Simulation summary

YMnCuAs₂ [#119] / PBEsol (remark: not the ground state) / ΔH_f: -0.57 eV/atom